DFT results

one Zn atom on free-standing pristine monolayer GaS; RPBE on r2SCAN+rVV10 geometries (remark: not checked against measurements); barrier to pass through the sheet from where it lands: 2.56 eV
one Li atom on free-standing monolayer h-BN with a six-atom hole (one ring) whose 6 rim atoms each carry one H; r2SCAN+rVV10 (remark: not checked against measurements); barrier to pass through the sheet from where it lands: 0.49 eV
In adatom on free-standing graphene with a 21.8° tilt grain boundary of pentagon-heptagon pairs; r2SCAN+rVV10 (remark: not checked against measurements); barrier to pass through the sheet from where it lands: 8.96 eV
single Pd atom on freestanding 1T-PtSe2 monolayer with one Se vacancy in the top Se layer; HSE06+rVV10 on r2SCAN+rVV10 geometries (remark: not checked against measurements); barrier to pass through the sheet from where it lands (from above): 3.20 eV; barrier to pass through the sheet from where it lands (from below): 1.41 eV
individual P atom on a suspended single-layer h-BN membrane with an isolated boron monovacancy; rev-vdW-DF2 on r2SCAN+rVV10 geometries (remark: r2SCAN+rVV10 missed the one such barrier measured; only between two bound sites, not for getting free; leaving the opening costs more; partly strain, at r2SCAN+rVV10's lattice constant); barrier to pass through the sheet from where it lands: 4.29 eV
one Rh atom on free-standing pristine monolayer MoS2 in the 1H phase, under 4% biaxial tension; RPBE on r2SCAN+rVV10 geometries (remark: not checked against measurements); barrier to pass through the sheet from where it lands: 2.29 eV
one Se atom on free-standing graphene with a single C vacancy; RPBE-D3(0) on r2SCAN+rVV10 geometries (remark: r2SCAN+rVV10 missed the one such barrier measured; only between two bound sites, not for getting free; partly strain, at r2SCAN+rVV10's lattice constant); barrier to pass through the sheet from where it lands: 4.25 eV
one Zr atom on free-standing monolayer h-BN with a single B vacancy; HSE06+rVV10 on r2SCAN+rVV10 geometries (remark: not checked against measurements; leaving the opening costs more); barrier to pass through the sheet from where it lands: 2.13 eV